Simulation summary

monoclinic intermetallic Sc3Ir2Ga4 (C2/m); PET-MAD-S 1.6 (machine-learned potential) (remark: without LO-TO splitting); maximum zone-center phonon frequency (no LO-TO splitting) 268 cm^-1
orthorhombic titanium copper boride (TiCuB) (Cmcm); PBEsol; ΔH_f -0.6 eV per atom
ScHfIr2 (P4/mmm), (110) surface, 11.0 Å film; vdW-DF-cx (remark: doubtful: it includes the strain energy of another functional's geometry); surface energy 2.2 J/m2
monoclinic platinum palladium antimonide (Pt4Pd3Sb) (C2/m); r2SCAN+rVV10+SOC; DOS within ~0.4 eV of E_F 0.881 states/eV per atom
Cs2NiAs2 (C2/c), Bi substituting for As, 1 in 12; HSE06; lattice parameter a 7.320 Å; cell length b 14.70 Å; lattice constant c 6.225 Å; average bond length at the dopant site (3 nearest neighbors) 2.642 Å; volume change per atom 2.147 %
orthorhombic tungsten iridium oxide (WIrO4) (Cmmm), (010) face, 13.4 Å thick layer; r2SCAN; surface energy 1.0 J/m2
LuScMn2Fe2C4 (C2); HSE06; computed electronic band gap 0.0 eV
trigonal cesium platinum fluoride (Cs2PtF6) (P-3m1), (11-20) face, 12.4 Å thick layer; LDA; surface energy 0.5 J/m2